First-principles data

Crystal  Case  Functional  Remark  one third of the trace of the static dielectric tensor at fixed strain  Static κ normal to the film at fixed strain, fourfold axis about 55° off the film normal  Minimum principal static dielectric constant (clamped, constant strain)  Intermediate principal static dielectric constant at constant strain  Maximum principal static dielectric constant, strain-clamped
cerium-doped tetragonal-phase Hf0.5Zr0.5O2 (P42/nmc), doping level 12.5% of cation sites  clamped to the polar phase's (111) plane at -2% biaxial strain, in its own lowest orientation, one quasi-random Hf14Zr14Ce4O64 cell  r2SCAN  the same calculation in r2SCAN+rVV10 missed its lab check; the tetragonal cell is distorted, and is tetragonal only on average  32.4  32.1  19.1  36.8  41.3